compound, symmetry, system, functional, remark, result
Bi2Cd2Mg, P-3m1, -, MACE-MPA-0 (machine-learned potential), without LO-TO splitting, highest zone-center phonon 136 cm-1
BHg2LiSe4, I-4, +1.5% biaxial strain in the (001) plane, DFT-HSE06, -, volume 23.2 Å³/atom
LaOY3, P4/mmm, -, DFT-HSE06, -, calculated band gap 0.00 eV
Nb2Ta2W3, R-3m, -, r²SCAN+SOC, -, volume 16.9 Å³/atom
Ti5WZn2, I4/mmm, -, DFT-r2SCAN, -, volume 16.0 Å³/atom
MgCdZnS3, P3m1, -, MACE-MPA-0 (machine-learned potential), -, formation energy -0.94 eV/atom
SSe2Y2, Immm, -1.5% biaxial strain in the (100) plane, WC, -, volume 26.1 Å³/atom
CaThF6, Fm-3m, -, PET-MAD-S 1.6 (machine-learned potential), -, bulk modulus 59 GPa
In2OY4, I4/mmm, -, DFT (LDA), -, formation energy -1.31 eV/atom
S5TeZn6, Cm, +1% uniaxial strain along [010], DFT-r2SCAN, -, lowest optical phonon at the zone centre (negative if imaginary) 49.52 cm⁻¹
ordered ZrS0.5Te0.25Se1.25, P1, -, rVV10, doubtful: it relaxed to a cell whose proportions differ from the given one's by over 8%, shear modulus (Hill average) 21.02 GPa; Young's modulus (Hill average) 52.06 GPa; highest zone-centre vibration of the computed cell 282.1 cm⁻¹; energy of mixing from Zr2SSe3 and Zr2STe3 in the Cm structure 5.276 meV/atom; Poisson's ratio (Hill average) 0.238
AlGa5N6, Cmmm, -, PET-OMat-S (machine-learned potential), -, lowest optical phonon at the zone centre (negative if imaginary) 150.5 cm⁻¹
BaPt3, R-3m, -, DFT-PBEsol, -, "resistivity times mean free path, ρλ (in the basal plane) 8.653 10⁻¹⁶ Ω m²; resistivity times mean free path, ρλ (along c) 150.5 10⁻¹⁶ Ω m²; Poisson's ratio (Hill average) 0.322"
Ag2BeS4Ti, I-42m, -, DFT-r2SCAN, -, volume 20.2 Å³/atom
AuWZr2, Fm-3m, -, PET-OMat-S (machine-learned potential), -, shear modulus (Hill average) 51.61 GPa; Young's modulus (Hill average) 139.2 GPa; elastic constant C11 204.8 GPa; elastic constant C12 127.5 GPa; elastic constant C44 62.64 GPa; Poisson's ratio (Hill average) 0.349
HfSnTe4, C2/m, -, HSE06+D3(BJ), -, calculated band gap 0.00 eV